formula	space group	case	theory	remark	result
freestanding polar orthorhombic (Pmn2_1) HfO$_2$ (010) slab with 4 cation layers	-	indexing cell: 3.4 × 5.1 × 3.8 Å, adsorbates: none	HSE06 on r2SCAN+rVV10 geometries	not checked against measurements; the k-mesh can miss a band edge	E$_{vac}$ − E$_{CBM}$(bulk) averaged over both faces 3.24 eV
amorphous In-Ga oxide (In:Ga = 1:1)	-	O atom (bonded to 1 In and 2 Ga; 2.66 Å from the defect) at interstitial H (charge -1; as a hydroxyl; nearest metals Ga at 2.4 Å, In at 2.6 Å, Ga at 2.9 Å, Ga at 3.0 Å and Ga at 3.1 Å)	r2SCAN	not checked against measurements; a learned potential made the glass; metals trap two of the electrons, and in HSE06 such forms are almost never as stable as charge +1; includes a lasting rearrangement of the glass; without the cell's charged background, about 0.2 eV higher per unit of positive charge; with the core hole its sign may differ	initial-state oxygen 1s core-electron binding energy minus its mean value in the film without defects -0.40 eV; initial-state ΔBE(O 1s) vs. the same atom without the defect -0.20 eV
OH/NH-terminated β-Si$_3$N$_4$(0001) (6.0 OH/nm², 6.0 NH/nm²)	-	etch step (*N)2(*NH)Si(OH) + HF(g) → (*N)2SiF(OH)···*NH2 (HF adding across the Si-N back bond (to *NH)), simulation cell of 1.50 nm²	RPBE//r2SCAN+rVV10	r2SCAN+rVV10 missed its lab check on barriers; the surface is metastable, as it has a lower form	activation barrier relative to the adsorbed reactants 1.39 eV; relative TS energy (separated reactants = 0) 1.12 eV; ΔE‡_rev (from an intermediate) 0.24 eV
reaction MoH2Cp2* → MoHCp2* + H* on Si-terminated tetragonal MoSi2(112) precovered with 15.7 Si per nm²	-	in-plane cell area 1.65 nm²	RPBE//rev-vdW-DF2	the barrier may be far too high, as the path may not begin at the reactant's lowest pose; the search may have missed a lower arrangement of the layer; the layer is metastable; the clean surface was searched harder than the layer; the clean surface's value is doubtful	coverage-induced shift of the transition-state energy from its clean-surface value, both relative to the gas phase 0.30 eV
Ir	Fm$\bar{3}$m	Fe_Ir at the 1/2⟨110⟩ edge dislocation, 1/2⟨110⟩(111) slip system, dislocation line along ⟨112⟩, one defect every 9.4 Å along the dislocation	r2SCAN on PBEsol geometries	this method missed its lab check in other metals	dislocation binding energy E$_b$ (E$_b$ > 0 means attraction) 0.44 eV
substitutional Ag at the Al site 2.5 Å below the Al/Sc-terminated Al$_3$Sc(111) surface	-	-	rev-vdW-DF2	this method missed its lab check on pure metals	substitution energy of Ag for Al relative to bulk Ag and bulk Al 0.45 eV; E$_{seg}$ (vs. equivalent site 4.9 Å deep, negative when this site is preferred) 0.16 eV
clean (001) surface of C54-type TiSi$_2$	-	tetrakis(dimethylamido)hafnium adsorbed on a full inhibitor layer of butanal (bound by butanal → C4H7O* + H*; 3.8 per nm²), A = 1.57 nm² per cell	rev-vdW-DF2//r2SCAN+rVV10	not checked against measurements; the inhibitors move aside, over an unknown barrier; the slab has a lower form	adsorption energy for molecular (undissociated) adsorption, negative if favorable -0.88 eV
ZnSe	F$\bar{4}$3m	intrinsic-type stacking fault on the (111) plane, ε$_∥$ = −2% (biaxial, in-plane, tension positive)	LDA on r2SCAN geometries	-	potential energy offset for electrons across the fault, cation-face side minus anion-face side -0.012 eV
Nb(110) with 3.3 Cl per nm² on its terrace	-	etch step *NbOCl + *Cl → NbOCl2(g) (the Nb is an adatom, and takes Cl from the terrace), 1.23 nm² cell	rev-vdW-DF2//r2SCAN+rVV10	not checked against measurements	E$_{rxn}$ to the adsorbed product state 0.49 eV; reaction energy to the most stable adsorbed product state found 0.34 eV
polar orthorhombic (Pca21) ZrO2 with Sr on 3.12% of the cation sites and compensating vacancies on 1.56% of the O sites	-	(001) film at +3% biaxial strain, one quasi-random Zr31SrO63 cell	r2SCAN+rVV10	-	mass density 5.711 g cm⁻³; effective polar phonon wavenumber 267 1/cm
(101) face of alpha-cristobalite SiO$_2$ carrying 4.9 hydroxyls per square nanometre as single silanols	-	C atom (in C12H15HfS; bonded to 3 H and C; one of 2 alike) of the adsorbed product of the step O-Hf(MeCp)2(OMe)* + H2S → O-Hf(MeCp)2(SH)* + MeOH (earlier: Hf(MeCp)2Me(OMe) binds at O-H and loses Me as CH4), adsorbed at an areal density of 0.61/nm²	r2SCAN+rVV10	the product may have lower forms	interatomic distance between bonded C and H atoms 1.09 Å; d(C–C) 1.49 Å; height h above the top non-H atom of the adsorbate-free slab 1.8 Å
hydrogenated amorphous silicon carbide (SiC:H) with 42% H (modelled as Si40C44H60)	-	reaction Si-C + HF → Si-F + H-C of one molecule with one Si-C bond, at one 1.91 Å bond picked for a low product, with the attacked Si bonded to 1 H and 3 C, and the leaving C to 1 H and 3 Si at angles of 101°, 103° and 131° to the bond, with the molecule beside it, before it reacts	r2SCAN+rVV10	the glass is a bond-switching model	Si–C distance for the scissile bond (attacked to departing atom) 1.92 Å; distance from the molecule-derived F to the attacked Si site 3.79 Å; distance between the F of the molecule and the transferred H 0.96 Å; distance between the leaving-group carbon and the transferring hydrogen 4.26 Å
melt-quenched TiN interlayer about 10 Å thick between bcc W(110) electrodes	-	lowest total energy among 3 small samples, stack order bottom → top, close-packed rows aligned parallel	r2SCAN	this method missed its lab check; a learned potential made the glass; the film is partly ordered	rigid-separation work at the weakest cleavage plane 5.02 J/m²; relaxed work of separation at the weakest unrelaxed cut 3.13 J/m²; rigid work of adhesion of the bottom W/TiN interface 7.47 J/m²; unrelaxed work of separation of the TiN/upper W interface 5.58 J/m²
B32 LiAl	-	-	TASK	not checked against measurements	ρ₀λ product (constant mean free path approximation) 111 ×10⁻¹⁶ Ω m²
bare (111) face of copper	-	reaction [C6H6N]* + Hf(OtBu)4 → OtBu* + [C6H6N]Hf(OtBu)3 (Hf(OtBu)4 = tetrakis(tert-butoxo)hafnium) at a full inhibitor layer of aniline (bound by aniline → C6H6N* + ½ H2; 5.4 per nm²), less one molecule per cell,, at a gas pressure of 10 Pa, in a 1.48 nm² simulation cell	transition-state theory on rev-vdW-DF2//r2SCAN+rVV10	not checked against measurements; a higher saddle may lie on the way; a surface atom is drawn up, over an unknown barrier; an inhibitor lifts off the surface, over an unknown barrier; an unconfirmed saddle; with estimated vibrations	log10 of net reaction events per site per second at 150 °C, disregarding competing reactions -28.1; log10 of net reaction events per site per second at 250 °C, disregarding competing reactions -23.6; log10 of net reaction events per site per second at 350 °C, disregarding competing reactions -20.5
Ti(0001) with its terrace covered by 3.4 Br per nm²	-	etch step *TiBr + *Br → TiBr2(g) (the Ti is an adatom, and takes Br from the terrace), surface area of 1.19 nm² per cell	rev-vdW-DF2//r2SCAN+rVV10	not checked against measurements; its electronic state is in doubt; r2SCAN+rVV10's magnetism here may be an artefact	E$_{rxn}$ to the adsorbed product state 0.04 eV
O-deficient, Mg-doped monoclinic Hf$_{0.5}$Zr$_{0.5}$O$_2$ (P21/c), 9.38% of cation sites holding Mg and 4.69% of O sites empty for charge neutrality	-	cell and ions relaxed to zero stress, single Zr$_{15}$Hf$_{14}$Mg$_3$O$_{61}$ SQS cell	HSE06	not checked against measurements	short lattice constant of the pseudocubic cell 5.146 Å; middle pseudocubic lattice parameter 5.146 Å; longest pseudocubic lattice constant 5.293 Å
(Sc, Nb) co-doped monoclinic ZrO$_2$ (P21/c) with 12.5% Sc and 12.5% Nb on the cation sites	-	cell and ions relaxed to zero stress, single Zr$_{24}$Sc$_4$Nb$_4$O$_{64}$ SQS cell	HSE06	not checked against measurements	short lattice constant of the pseudocubic cell 5.117 Å; middle pseudocubic lattice parameter 5.165 Å; longest pseudocubic lattice constant 5.302 Å
Si–O bond scission in Si(OSiH$_3$)$_2$(OH)-OSiH$_3$, a molecular model of SiO$_2$, via acidic hydrolysis with H$_3$O⁺ in water	-	associative attack at 1 molar etchant, with 3 more water molecules included explicitly	ωB97M-V/SMD//B3LYP-D4	this method missed its lab check; in ωB97M-V/SMD it lies below a neighboring minimum, so is no barrier from that side; probably too high, as the hydronium must stay beside the bond	G(TS2) − G(separated reactants) for H transfer at 25 °C 83.6 kJ mol⁻¹
amorphous In-Ga-Zn oxide (In:Ga:Zn = 1:2:1)	-	Ga atom (bonded to 5 O; 3.86 Å from the defect) at an O vacancy holding two H (charge 0; as two H on metals; the missing O was bonded to 1 In, 2 Ga and 1 Zn; nearest metals Zn at 1.9 Å, Ga at 2.0 Å, In at 2.2 Å, Ga at 3.0 Å and Ga at 3.2 Å)	HSE06 on r2SCAN geometries	such values missed their lab check; a learned potential made the glass; includes a lasting rearrangement of the glass	⁷¹Ga NMR quadrupolar coupling parameter C_Q 13.5 MHz
exchange reaction SiH$_2$I$_2$(g) + Zn(C$_2$H$_5$)$_2$(g) → SiH$_2$ICH$_2$CH$_3$(g) + Zn(C$_2$H$_5$)I(g)	-	-	r2SCAN-D4//ωB97X-D3(BJ)	not checked against measurements	enthalpy barrier at 298 K with respect to the free reactants on the singlet potential energy surface 51.7 kJ mol⁻¹
the gas-phase ion-pair formation e⁻ + SiEt(NMe2)2 → Si(NMe2)2⁺ + C2H5⁻ + e⁻	-	-	r2SCAN-D4//ωB97X-D3(BJ)	not checked against measurements	thermodynamic threshold energy at 0 K 9.28 eV
Gd/F co-substituted polar orthorhombic ZrO$_2$, Gd at 12.5% of the cation sublattice and F at 6.25% of the anion sublattice	-	at zero stress, single quasirandom Zr$_{28}$Gd$_4$O$_{60}$F$_4$ supercell without domain walls, tensor axes: 1 long axis, 3 along P (P = 0 in fluorite)	r2SCAN	not checked against measurements	elastic stiffness constant C$_{44}$ 78 GPa; elastic stiffness constant C$_{55}$ 74 GPa; elastic stiffness constant C$_{66}$ 104 GPa
substitutional Cu on Al sites at the Al$_3$Sc(111)/TiN(111) interface (Ti-terminated TiN)	-	1 solute per 0.87 nm², 1:4 surface unit cell match, twist angle 0°, TiN strain -3.4% and -3.4%	r2SCAN	this method missed its lab check; an idealized interface, with no sites tried inside the TiN; the conductor would break within itself first	change in ideal work of separation per segregant atom, Rice-Wang thermodynamic model, segregant on the Al$_3$Sc fracture surface (negative if embrittling) 0.27 eV; solute-induced change in the work of separation per unit area, with the solute left on the Al$_3$Sc fracture surface 0.05 J/m²
Y_Ta in a-Ta$_{36}$Si$_{14}$N$_{50}$	-	average over sites	r2SCAN	not checked against measurements; a learned potential made the glass; only 1 site gave a value	substitutional energy with respect to bulk yttrium and bulk tantalum -0.55 eV
HfF$_4$ surface with (100) orientation	-	ligand transfer F* + SiCl2(CH3)2 → Cl* + SiFCl(CH3)2, which hands Cl to a top Hf atom (originally bonded to 6 F), surface area of 1.52 nm² per cell	transition-state theory on HSE06-D3(BJ)//r2SCAN+rVV10	r2SCAN+rVV10 missed its lab check on barriers	log10 of the rate per vacant site in s⁻¹ for barrier crossing from the gas phase, 1 Torr and 150 °C -2.4; log10 of the rate per vacant site in s⁻¹ for barrier crossing from the gas phase, 1 Torr and 250 °C -2.0; log10 of the rate per vacant site in s⁻¹ for barrier crossing from the gas phase, 1 Torr and 350 °C -1.7; log10 k (k in s⁻¹) at 150 °C, starting from the adsorbed state 0.0; log10 k (k in s⁻¹) at 250 °C, starting from the adsorbed state 2.3; log10 k (k in s⁻¹) at 350 °C, starting from the adsorbed state 3.8
wurtzite AlN	P6$_3$mc	Ge$_{N}$ center, net magnetization 3 μB (q = +2), 2 μB (q = +1)	HISS	-	offset ΔQ of the potential energy curve minima for charge states +2 and +1 1.76 amu^½ Å; largest shift in atomic position between the relaxed +2 and +1 charge states 0.15 Å
amorphous SiO2 with one OH group to six Si (modelled as Si36O75H6)	-	one H2 molecule, at one cell's bottleneck, in a ring of 12 Si and 12 O atoms, centred 2.43 Å from the nearest atom of the undisturbed glass, closest contact H to O 2.40 Å	r2SCAN+rVV10	not checked against measurements; the glass is a bond-switching model	energy barrier for permeation from the gas phase to the highest saddle point on the most favourable path through the glass 0.06 eV; overall diffusion barrier along the optimal minimum-energy path (MEP) through the glass, referenced to the lowest-energy site 0.19 eV; ΔE$_{ZPE}$ for the barrier to permeation 0.09 eV
bare (111) face of platinum	-	MoO2Cl2 adsorbed on a full inhibitor layer of aniline (bound by aniline → aniline*; 1.8 per nm²), less one molecule per cell,, at a gas pressure of 10 Pa, in a 1.67 nm² simulation cell	transition-state theory on optB88-vdW//r2SCAN+rVV10	not checked against measurements; with estimated vibrations	log10 of the fractional coverage of physisorbed or chemisorbed intact molecules in equilibrium with the gas at 400 °C, not counting reactions -0.8
tetragonal (P42/nmc) Hf$_{0.5}$Zr$_{0.5}$O$_2$:Nb,N with Nb at a cation-site fraction of 12.5% and N at an anion-site fraction of 6.25%	-	cell and ions relaxed to zero stress, single Hf$_{14}$Zr$_{14}$Nb$_4$O$_{60}$N$_4$ SQS cell	PBEsol	the same calculation in r2SCAN+rVV10 missed its lab check; the tetragonal cell is distorted, and is tetragonal only on average	tr(ε^S)/3 (static, relative) 37.1; lowest principal static dielectric constant at constant strain 20.4; second-largest principal static permittivity at constant strain 43.4; largest eigenvalue of the static dielectric tensor at fixed strain 47.5
Cu(iPr-amd) adsorbed on Al-terminated θ-CuAl2(001)	-	iPr-amd: N,N'-diisopropylacetamidinate	rev-vdW-DF2	-	vibrational zero-point energy change accompanying adsorption 0.08 eV; q$_{ads}$ (Bader) -1.28 e; adsorption-induced work function change at a coverage of one adsorbate per 1.83 nm² -0.62 eV; ω$_{max}$ of the adsorbate (harmonic) 3143 1/cm
surface reaction CH$_3$C(a) → CH$_2$C(a) + H(a) on the Si termination of TiSi(210) (unit cell axes b < c < a)	-	-	optB88-vdW//rev-vdW-DF2	not checked against measurements	energy of reaction with all species adsorbed separately 0.32 eV